formula & space group & functional & remark & energy of mixing from Fe6Ga2B and Fe6In2B in the P-62m structure [meV/atom] \\
\hline
iron indium gallium boride (Fe₆InGaB) & P-6 & HISS & doubtful: it includes the strain energy of another functional's geometry & 18.90 \\